First-principles data

Crystal  Symmetry  Functional  Result
Sc4Nb2In3C3  C2/c  r2SCAN meta-GGA  Sc 3d orbital occupancy per atom 1.8; EF-referenced center of mass of the occupied Sc 3d partial DOS -2.05 eV; Nb 4d orbital occupancy per atom 4.0; EF-referenced center of mass of the occupied Nb 4d partial DOS -2.66 eV; In 5s orbital occupancy per atom 1.2; EF-referenced center of mass of the occupied In 5s partial DOS -5.19 eV
tetragonal lanthanum oxysulfate  I-42m  r2SCAN meta-GGA  La 5d orbital occupancy per atom 1.1; occupied La 5d band centre relative to the VBM -1.86 eV; La 4f orbital occupancy per atom 0.2; occupied La 4f band centre relative to the VBM -0.93 eV; S 3p orbital occupancy per atom 1.2; occupied S 3p band centre relative to the VBM -6.27 eV
hexagonal BaRh4B  P6/mmm  r2SCAN meta-GGA  Ba 5p orbital occupancy per atom 5.9; EF-referenced center of mass of the occupied Ba 5p partial DOS -12.75 eV; Rh 4d orbital occupancy per atom 8.3; EF-referenced center of mass of the occupied Rh 4d partial DOS -2.39 eV; B 2p orbital occupancy per atom 2.3; EF-referenced center of mass of the occupied B 2p partial DOS -4.25 eV
TlRhF6  C2/m  r2SCAN+rVV10  F 2p orbital occupancy per atom 5.5; occupied F 2p band centre relative to the VBM -4.27 eV
tetragonal ZrTa3C4  I4/mmm  r2SCAN meta-GGA  Zr 4d orbital occupancy per atom 2.9; Ta 5d orbital occupancy per atom 3.6; C 2p orbital occupancy per atom 3.4; EF-referenced center of mass of the occupied C 2p partial DOS -4.54 eV
PbNi6Mn2Te3O18  P63/m  r2SCAN+U  O 2p orbital occupancy per atom 5.1; occupied O 2p band centre relative to the VBM -3.37 eV
cubic Ru2VGe  Fm-3m  r2SCAN meta-GGA  Ge 4p orbital occupancy per atom 2.8; EF-referenced center of mass of the occupied Ge 4p partial DOS -5.12 eV
triclinic CsMnP6O18  P-1  r2SCAN+U  Cs 5p orbital occupancy per atom 6.0; occupied Cs 5p band centre relative to the VBM -4.88 eV; Mn 3d orbital occupancy per atom 4.7; occupied Mn 3d band centre relative to the VBM -4.79 eV; P 3p orbital occupancy per atom 1.1; occupied P 3p band centre relative to the VBM -5.95 eV
BaYTe2F  P4/mmm  r2SCAN+rVV10  Te 5p orbital occupancy per atom 5.0; occupied Te 5p band centre relative to the VBM -1.81 eV; F 2p orbital occupancy per atom 5.6; occupied F 2p band centre relative to the VBM -5.98 eV
KNp(AsO4)2  C2/m  r2SCAN+U  K 3p orbital occupancy per atom 6.0; occupied K 3p band centre relative to the VBM -11.01 eV; Np 6d orbital occupancy per atom 1.5; occupied Np 6d band centre relative to the VBM -3.97 eV; Np 5f orbital occupancy per atom 3.5; occupied Np 5f band centre relative to the VBM -1.43 eV
Ca2AgGa2  P4/mbm  r2SCAN meta-GGA  Ag 4d orbital occupancy per atom 9.8; EF-referenced center of mass of the occupied Ag 4d partial DOS -4.79 eV; Ga 4s orbital occupancy per atom 1.5; EF-referenced center of mass of the occupied Ga 4s partial DOS -5.96 eV; Ga 4p orbital occupancy per atom 2.9; EF-referenced center of mass of the occupied Ga 4p partial DOS -1.69 eV
monoclinic Ba8SbP4  C2/m  r2SCAN+rVV10  Ba 5p orbital occupancy per atom 6.0; EF-referenced center of mass of the occupied Ba 5p partial DOS -13.79 eV; Sb 5s orbital occupancy per atom 1.8; EF-referenced center of mass of the occupied Sb 5s partial DOS -8.07 eV; Sb 5p orbital occupancy per atom 4.9; EF-referenced center of mass of the occupied Sb 5p partial DOS -1.21 eV
monoclinic CsAgPuSeS2  P2_1/m  r2SCAN+rVV10  Cs 5p orbital occupancy per atom 6.0; EF-referenced center of mass of the occupied Cs 5p partial DOS -8.40 eV; Ag 4d orbital occupancy per atom 9.8; EF-referenced center of mass of the occupied Ag 4d partial DOS -3.91 eV; Pu 6d orbital occupancy per atom 2.4; Pu 5f orbital occupancy per atom 5.0
FeNi3  C2/m  r2SCAN meta-GGA  Fe 3d orbital occupancy per atom 6.6; EF-referenced center of mass of the occupied Fe 3d partial DOS -3.32 eV; Ni 3d orbital occupancy per atom 8.8; EF-referenced center of mass of the occupied Ni 3d partial DOS -2.36 eV
rhombohedral Ni3VSeS3  R3m  r2SCAN meta-GGA  S 3p orbital occupancy per atom 4.6; EF-referenced center of mass of the occupied S 3p partial DOS -4.46 eV
rhombohedral SrNi5In  R-3m  r2SCAN meta-GGA  Ni 3d orbital occupancy per atom 8.9; EF-referenced center of mass of the occupied Ni 3d partial DOS -1.75 eV; In 5s orbital occupancy per atom 1.4; EF-referenced center of mass of the occupied In 5s partial DOS -6.09 eV; In 5p orbital occupancy per atom 2.5; EF-referenced center of mass of the occupied In 5p partial DOS -3.04 eV
monoclinic CsTl3U2Te6  C2/m  r2SCAN+rVV10  U 5f orbital occupancy per atom 2.9; occupied U 5f band centre relative to the VBM -0.64 eV; Te 5s orbital occupancy per atom 1.7; occupied Te 5s band centre relative to the VBM -10.51 eV; Te 5p orbital occupancy per atom 4.4; occupied Te 5p band centre relative to the VBM -1.96 eV
Na2FeTeO6  R3  r2SCAN+U  Fe 3d orbital occupancy per atom 5.6; occupied Fe 3d band centre relative to the VBM -5.79 eV; Te 5s orbital occupancy per atom 0.7; occupied Te 5s band centre relative to the VBM -9.56 eV; Te 5p orbital occupancy per atom 1.2; occupied Te 5p band centre relative to the VBM -5.46 eV
YSc2Ir  Pnma  r2SCAN meta-GGA  Y 4d orbital occupancy per atom 2.2; EF-referenced center of mass of the occupied Y 4d partial DOS -1.78 eV; Sc 3d orbital occupancy per atom 1.7; EF-referenced center of mass of the occupied Sc 3d partial DOS -1.71 eV; Ir 5d orbital occupancy per atom 8.1; EF-referenced center of mass of the occupied Ir 5d partial DOS -3.05 eV
Y3Ru2Ge2  Pbcm  r2SCAN meta-GGA  Y 4d orbital occupancy per atom 1.9; EF-referenced center of mass of the occupied Y 4d partial DOS -2.24 eV; Ru 4d orbital occupancy per atom 7.6; EF-referenced center of mass of the occupied Ru 4d partial DOS -2.04 eV; Ge 4s orbital occupancy per atom 1.3; EF-referenced center of mass of the occupied Ge 4s partial DOS -8.94 eV
tetragonal Pt12GaSn3  P4/mmm  r2SCAN meta-GGA  Pt 5d orbital occupancy per atom 9.0; EF-referenced center of mass of the occupied Pt 5d partial DOS -3.47 eV; Ga 4s orbital occupancy per atom 1.3; EF-referenced center of mass of the occupied Ga 4s partial DOS -6.94 eV; Ga 4p orbital occupancy per atom 2.1; EF-referenced center of mass of the occupied Ga 4p partial DOS -5.07 eV
monoclinic CoTeSe2  C2/m  r2SCAN meta-GGA  Co 3d orbital occupancy per atom 7.8; EF-referenced center of mass of the occupied Co 3d partial DOS -2.10 eV; Te 5s orbital occupancy per atom 2.0; EF-referenced center of mass of the occupied Te 5s partial DOS -11.19 eV; Te 5p orbital occupancy per atom 3.9; EF-referenced center of mass of the occupied Te 5p partial DOS -2.94 eV
monoclinic Mg3CuAu6  P2_1/m  r2SCAN meta-GGA  Cu 3d orbital occupancy per atom 9.8; EF-referenced center of mass of the occupied Cu 3d partial DOS -2.48 eV; Au 5d orbital occupancy per atom 9.8; EF-referenced center of mass of the occupied Au 5d partial DOS -4.84 eV
monoclinic C12H8CuN8NiO4  C2/c  r2SCAN+rVV10  Cu 3d orbital occupancy per atom 9.3; occupied Cu 3d band centre relative to the VBM -2.27 eV; Ni 3d orbital occupancy per atom 8.3; occupied Ni 3d band centre relative to the VBM -1.70 eV; C 2p orbital occupancy per atom 2.5; occupied C 2p band centre relative to the VBM -5.61 eV
orthorhombic MgFeAl6Si2O12(BO3)2  Pmc2_1  r2SCAN+U  Fe 3d orbital occupancy per atom 6.2; occupied Fe 3d band centre relative to the VBM -3.17 eV; Al 3p orbital occupancy per atom 0.7; occupied Al 3p band centre relative to the VBM -6.08 eV; Si 3p orbital occupancy per atom 0.9; occupied Si 3p band centre relative to the VBM -6.25 eV
Y2Pd4Ga5  Fmmm  r2SCAN meta-GGA  Y 4d orbital occupancy per atom 1.9; EF-referenced center of mass of the occupied Y 4d partial DOS -2.39 eV; Pd 4d orbital occupancy per atom 9.2; EF-referenced center of mass of the occupied Pd 4d partial DOS -3.58 eV; Ga 4s orbital occupancy per atom 1.0; EF-referenced center of mass of the occupied Ga 4s partial DOS -7.08 eV
tetragonal SrAgBi2  P4/nmm  r2SCAN+rVV10  Ag 4d orbital occupancy per atom 9.8; EF-referenced center of mass of the occupied Ag 4d partial DOS -4.75 eV; Bi 6s orbital occupancy per atom 1.9; EF-referenced center of mass of the occupied Bi 6s partial DOS -10.70 eV; Bi 6p orbital occupancy per atom 3.8; EF-referenced center of mass of the occupied Bi 6p partial DOS -2.06 eV
orthorhombic Zr3GeP  Cmcm  r2SCAN meta-GGA  P 3p orbital occupancy per atom 3.6; EF-referenced center of mass of the occupied P 3p partial DOS -4.05 eV
orthorhombic CaP4O11  Cmce  r2SCAN meta-GGA  P 3p orbital occupancy per atom 1.2; occupied P 3p band centre relative to the VBM -5.82 eV; O 2p orbital occupancy per atom 5.0; occupied O 2p band centre relative to the VBM -2.88 eV
tetragonal La8Po3O8Se  P4/mmm  r2SCAN meta-GGA  O 2p orbital occupancy per atom 4.7; occupied O 2p band centre relative to the VBM -3.73 eV; Se 4p orbital occupancy per atom 4.8; occupied Se 4p band centre relative to the VBM -1.90 eV
tetragonal Tl2AgCu2F7  I4/mmm  r2SCAN+U  Cu 3d orbital occupancy per atom 9.1; occupied Cu 3d band centre relative to the VBM -3.54 eV; F 2p orbital occupancy per atom 5.7; occupied F 2p band centre relative to the VBM -3.58 eV
triclinic C17H12Cl2FeO  P-1  r2SCAN+rVV10  Fe 3d orbital occupancy per atom 6.7; occupied Fe 3d band centre relative to the VBM -0.59 eV; H 1s orbital occupancy per atom 0.7; occupied H 1s band centre relative to the VBM -6.86 eV; C 2p orbital occupancy per atom 2.8; occupied C 2p band centre relative to the VBM -5.44 eV